Computed values

Q: What does r²SCAN give for Sr3SnSe in P3m1?
A: The volume is 39 Å³ per atom.

Q: What does SevenNet-l3i5 (machine-learned potential) give for delafossite AlAuO2 in R-3m?
A: The volume is 11 Å³ per atom.